Computed values

hydroxylated α-Al2O3(0001) surface with 15.3 bridging OH groups per nm², band of the bend of OH bonded to two Al (the higher in wavenumber of 2 such; 2 modes per cell) at the reacting site after the step O-H* + HfCl4 → O-HfCl3* + HCl, 1.4 nm² cell by rev-vdW-DF2 (remark: such values missed their lab check in r2SCAN+rVV10; the product may have lower forms) -> harmonic wavenumber (intensity-weighted mean) 920 cm-1
gas-phase reaction Zn(C2H5)Br → Zn(C2H5) + Br by a collision-limit estimate on r2SCAN-D4//PBE0-D3(BJ) with Lindemann falloff (remark: not checked against measurements) -> log10 of an upper bound on the rate constant in s⁻¹ (300 °C, in 100 Pa of N2) -19.1
electron-impact cracking of GaHCl gas to GaH⁺ + Cl + 2e⁻ by ωB97M-V//ωB97X-D3(BJ) (remark: not checked against measurements) -> thermochemical threshold energy at 0 K 11.32 eV
α-quartz SiO2 (P3_221), V_Si center, charge 0, atom: Si with 4 O at 1.61 to 1.68 Å, 1.4 Å from the defect by r2SCAN ΔSCF (remark: such values missed their lab check; the frozen core may make Si's shifts 10 to 20% too large) -> core-level Si 2p binding-energy shift (relative to the perfect crystal) 0.46 eV, initial-state part of the Si 2p shift (relative to the perfect crystal) 0.55 eV, final-state (screening) part of the Si 2p shift (relative to the perfect crystal) -0.09 eV
bare Co(0001), surface Co atom (bonded to 9 Co, and to Cl of the adsorbate; 0.1 Å above the adsorbate-free surface's top heavy atom; one of 7 alike) beside the adsorbed product of the step MoCl4* → MoCl3* + Cl* (earlier: MoCl5 dissociates at its bond to Cl), coverage 1.19 per nm² by r2SCAN+rVV10 (remark: the product may have lower forms) -> shortest bond length Co-Co 2.41 Å, longest bond length Co-Co 2.52 Å, bond length Co-Cl (to the adsorbate) 2.35 Å
amorphous HfSiO4, one Ar atom, at one cell's lowest site, centred 3.23 Å from the nearest atom of the undisturbed glass, closest contact Ar to O 3.27 Å by r2SCAN+rVV10 (remark: not checked against measurements; a learned potential made the glass) -> solution energy (from the free gas, negative if bound) -0.35 eV, zero-point correction to the solution energy 0.01 eV
CsCl-type TlLa (Pm-3m), r2SCAN structure by PBEsol + Boltzmann transport with a constant relaxation time (remark: the same calculation in r2SCAN missed its lab check on Hall coefficients for a constant mean free path; the mean Hall coefficient's sign depends on the scattering that is assumed) -> ordinary weak-field Hall coefficient at 295 K (negative if electron-like) -12.2 ×10⁻¹⁰ m³/C
gaseous CBrI, name: bromoiodomethylene by ωB97M-V//ωB97X-D3(BJ) -> change in the cation's energy on relaxing from the neutral's geometry -0.73 eV, change in the anion's energy on relaxing from the neutral's geometry -0.31 eV
Zr-substituted anatase TiO2 (3 Zr on Ti sites per 8 formula units), one quasi-random cell, stress-free, space group P2 by HSE06 on r2SCAN+rVV10 geometries (remark: not checked against measurements) -> calculated band gap 3.82 eV
the gas-phase dissociative ionization e⁻ + Rh(CO)(PMe3) → Rh(PMe3) + CO⁺ + 2 e⁻ by PBE0-D3(BJ)//ωB97X-D3(BJ) (remark: not checked against measurements) -> thermochemical threshold energy at 0 K 15.88 eV
the gas-phase reaction Rh(C2H4)2Cp → Rh(C2H4)Cp + C2H4 by a collision-limit estimate on CCSD(T)//PBE0-D3(BJ) with Lindemann falloff (remark: not checked against measurements) -> log10 of an upper bound on the rate constant in s⁻¹ (300 °C, in 100 Pa of N2) 2.4
clean Si0.25Ge0.75(001)-2×1, band of the Si-H stretch of SiH3 bonded to Si (one mode per cell) at the reacting site after the step SiH4(g) → SiH3* + H* (at the two atoms of one dimer (bare Si and bare Si)), 2.5 nm² cell by rev-vdW-DF2 (remark: not checked against measurements; the product may have lower forms) -> infrared intensity (per cell, field normal to the surface) 24 km/mol